Computed values

(100) ZrLaSi surface [No. 129], 6.4 Å film | HSE06 | theoretical band gap 0.00 eV
(11$\bar{2}$0) Pd$_3$Mo surface [No. 166], 5.5 Å film | HSE06 | theoretical band gap 0.00 eV